First-principles data

* θ-Al2O3 (space group C2/m), Hf on Al's site next to Mg on Al's site, charge +1, spin 1/2, on the Al site with 6 O at a mean 1.93 Å and the Al site with 6 O at a mean 1.93 Å, about C1 symmetry, nucleus: Al with 4 O at 1.73 to 1.83 Å, 1.83 Å from the atom with the most spin: PBEsol on HSE06 geometries (remark: HSE06, which gave the structure, may spread the hole too far; the isotropic part lacks core polarization) a$_{iso}$(²⁷Al) -14.0 MHz, axial part b of the aluminum-27 hyperfine interaction (A∥ = A$_{iso}$ + 2b) 0.61 MHz
* wurtzite AlN (space group P63mc), O on N's site next to Ti on Al's site, charge -1, spin 3/2, about C1 symmetry, nucleus: Al with 4 N at 1.87 to 1.90 Å, 5.3 Å from the atom with the most spin: DD-PBE0 on HSE06 geometries (remark: the isotropic part lacks core polarization) a$_{iso}$(²⁷Al) 8.31 MHz, axial part b of the aluminum-27 hyperfine interaction (A∥ = A$_{iso}$ + 2b) 0.51 MHz